Crystal	Symmetry	Functional	m<sub>e</sub>* [m0]
C2H7ClN4O4Te	P-1	rVV10	3.48